MnSb2 (I4/mcm) was studied in LDA (VWN) (remark: doubtful), where its spin polarisation near the Fermi level equals 8.99 %.
CoGe$_2$ (P$\bar{6}$2m, no. 189) was studied in mTASK (remark: doubtful), where its spin polarisation near the Fermi level equals -42.19 %.
Ti2Zn (P63/mmc) (on the lattice of Ti2Al) was studied in r2SCAN+D3(BJ), where its spin polarisation near the Fermi level equals 7.82 % and its largest spin moment on one atom equals 1.131 μB.
Within rVV10, NbMoSeTe$_3$ (P3m1, no. 156) is found to have a spin polarisation near the Fermi level of -14.30 %, a shear modulus (Hill average) of 21.59 GPa, a Young's modulus (Hill average) of 54.64 GPa, an elastic constant C11 of 108.6 GPa, an elastic constant C12 of 30.08 GPa and an elastic constant C13 of 15.29 GPa.
Within HISS, Pt$_6$AuMn (Fm$\bar{3}$m, no. 225) (remark: not the ground state) is found to have a spin polarisation near the Fermi level of -18.65 % and a largest spin moment on one atom of 4.523 μB.
Within WC, Au2CrO2 (P-3m1) (+1% biaxial strain in the (0001) plane) is found to have a spin polarisation near the Fermi level of 86.58 % and a largest spin moment on one atom of 2.383 μB.
Within DFT-PBEsol, Mo2Co3Ag (P-6m2) (on the lattice of Mo2Co3Ni) (remark: doubtful: the cells may be in different spin or electronic states, so their differences needn't come from the stated change) is found to have a spin polarisation near the Fermi level of -4.44 % and a largest spin moment on one atom of 0.419 μB.
Within DFT-PBEsol, Na$_2$TiCrTe$_4$ (P2/m, no. 10) is found to have a spin polarisation near the Fermi level of 92.00 %, a shear modulus (Hill average) of 20.21 GPa, a Young's modulus (Hill average) of 51.62 GPa, a largest spin moment on one atom of 3.240 μB, a Poisson's ratio (Hill average) of 0.277 and a longitudinal speed of sound in a polycrystal of 3.523 km/s.
Within DFT-r2SCAN, ZrVCu (Imma, no. 74) (with the lattice vectors of ZrVIr) is found to have a spin polarisation near the Fermi level of -9.19 % and a largest spin moment on one atom of 1.681 μB.
Within DFT-PBEsol, CoPt$_7$Ge$_2$ (Cm, no. 8) is found to have a spin polarisation near the Fermi level of -35.01 %, a shear modulus (Hill average) of 60.20 GPa, a Young's modulus (Hill average) of 164.7 GPa, a largest spin moment on one atom of 1.667 μB, a Poisson's ratio (Hill average) of 0.368 and a longitudinal speed of sound in a polycrystal of 4.138 km/s.
Within r2SCAN+rVV10, V$_6$CuAu (Pm$\bar{3}$, no. 200) is found to have a spin polarisation near the Fermi level of 32.42 % and a largest spin moment on one atom of 0.358 μB.
Within DFT-PBEsol, Mn6Zn2CN (Fm-3m) is found to have a spin polarisation near the Fermi level of -17.40 %, a shear modulus (Hill average) of 119.5 GPa, a Young's modulus (Hill average) of 303.3 GPa, a highest zone-centre vibration of the computed cell of 734.5 cm⁻¹, an energy of mixing from Mn3ZnC and Mn3ZnN in the Pm-3m structure of 0.697 meV/atom and a Poisson's ratio (Hill average) of 0.269.
T′-La$_4$Ni$_3$O$_8$ was studied in DFT-PBEsol (remark: doubtful: two programs disagree under PBEsol), where its spin polarisation near the Fermi level equals -25.91 %.
Within DFT-r2SCAN, V$_5$Fe$_3$ (Cmmm, no. 65) (remark: doubtful) is found to have a spin polarisation near the Fermi level of 21.31 % and a largest spin moment on one atom of 2.341 μB.
Within DFT-PBEsol, Nb$_3$Ru$_6$MnFe$_2$ (Immm, no. 71) is found to have a spin polarisation near the Fermi level of 1.40 %, a shear modulus (Hill average) of 98.21 GPa, a Young's modulus (Hill average) of 259.6 GPa, a highest zone-centre vibration of the computed cell of 254.7 cm⁻¹, a largest spin moment on one atom of 3.455 μB and an energy of mixing from NbRu2Fe and NbRu2Mn in the Fm-3m structure of 1.396 meV/atom.
MnIrCo$_4$ (F$\bar{4}$3m, no. 216) was studied in DFT-PBEsol (remark: doubtful: two programs disagree under PBEsol), where its spin polarisation near the Fermi level equals -51.14 %.